Simulation summary

| formula | space group | case | functional | remark | result |
|---|---|---|---|---|---|
| ordered Hf0.5Zr0.5O2 | Pc, monoclinic | Ti–H complex (Ti_Hf–H_i), polar orthorhombic phase, Hf and Zr in alternate (001) planes, charge -3, spin 1, about C1 symmetry, nucleus: Ti with 7 O at 2.18 to 2.42 Å, part of the defect and with the most spin | r2SCAN on HSE06 geometries | - | net spin on the atom (in its Voronoi cell) 1.570 electrons |
| Br-doped SnO2 (P42/mnm, 1.04% of O sites substituted, 5.7×10²⁰ cm⁻³) | - | periodic array of neutral dopants, at the undoped r2SCAN lattice, site symmetry mm2, no spin-orbit coupling | LAK on r2SCAN geometries | not checked against measurements; another form is close in energy, and other methods may prefer it | Fermi level above the conduction band edge (undoped host with as many electrons in jellium) 0.862 eV |
| tetragonal GeO2 | - | Pd at the Ge position (PdGe) | DFT-HSE06 | less sure for a partly filled d or f shell; the host's gap may be too narrow | transition level above valence band (0/-1) 2.90 eV; transition level below conduction band (0/-1) 0.88 eV |
| reaction 1/2 [ScBr3]2(g) + 5/2 SiH3N(CH3)2(g) → ScSi(s) + 5/2 CH3NCH2(g) + 3/2 SiBr2(g) + 5 H2(g) | - | - | r2SCAN+rVV10//rev-vdW-DF2 | this method missed its lab check, putting depositions too far uphill | electronic reaction energy 7.87 eV; reaction free energy with each gas at 1 bar (200 °C) 3.57 eV; reaction free energy with each gas at 1 bar (300 °C) 2.82 eV; reaction free energy with each gas at 1 bar (400 °C) 2.06 eV |
| SiH2Cl2* → SiHCl2* + H* step on Si-terminated TaSi2(10-12) at a N(CH3)2 precoverage of 3.9 nm⁻² | - | 1.53 nm² cell | harmonic transition-state theory on r2SCAN+rVV10//rev-vdW-DF2 | the same calculation in rev-vdW-DF2 missed its lab check on clean surfaces' barriers; the layer rearranges into a higher form than its reference, and a lower one may exist; the surface itself rearranges; getting through the layer probably has a higher barrier | log10 of the backward rate constant in s⁻¹ (300 °C, per site at unit coverages) 9.6 |
| the aqueous cleavage of the Si-O bond of SiH2(GeH3)-OH (a cluster model of SiGe) by water (helped by H3PO4) | - | 3 further explicit waters, etchant at 1 mol/L, associative path | ωB97M-V/SMD//B3LYP-D4 | this method missed its lab check; the change with temperature is unreliable | Gibbs energy barrier at 80 °C (largest rise from the reactants or any minimum reached first) 69.1 kJ/mol; log10 of the Eyring rate per bond in s⁻¹ (80 °C, 1 mol/L of etchant) 2.6; Gibbs energy barrier at 160 °C (largest rise from the reactants or any minimum reached first) 83.6 kJ/mol; log10 of the Eyring rate per bond in s⁻¹ (160 °C, 1 mol/L of etchant) 2.9 |
| a-InGaZnO (In:Ga:Zn = 1:3:2) | - | Ga atom (bonded to 4 O; 3.20 Å from the defect) (the higher in coupling of 2 such) at an O vacancy holding one H (charge +1; as H on metal; the missing O was bonded to 3 Ga; nearest metals Ga at 1.8 Å, Ga at 1.8 Å, Ga at 3.3 Å, Ga at 3.4 Å and Ga at 3.4 Å) | LAK on r2SCAN geometries | such values missed their lab check; a learned potential made the glass; the sign means little, as η is near 1 | quadrupole coupling C_Q of ⁷¹Ga -17.6 MHz |
| amorphous GeSe | - | reaction Ge-Ge + NH3 → Ge-NH2 + H-Ge of one molecule with one Ge-Ge bond, at one 2.64 Å bond picked as typical, with the attacked Ge bonded to 2 Se and 1 Ge, and the leaving Ge to 2 Se and 2 Ge at angles of 109°, 111° and 131° to the bond | r2SCAN+rVV10 | this method missed its lab check on reaction energies; a learned potential made the glass; other bonds change too; includes a lasting rearrangement of the glass | free energy of reaction (each gas at 1 bar, 25 °C) 2.38 eV; free energy of reaction (each gas at 1 bar, 400 °C) 3.02 eV; free energy of reaction (each gas at 1 bar, 900 °C) 3.81 eV |